Calculations on Cs<sub>2</sub>Se<sub>3</sub> [Cmc2<sub>1</sub>, #36] with MACE-MPA-0 (machine-learned potential) yield an enthalpy of formation of -0.9 eV atom⁻¹.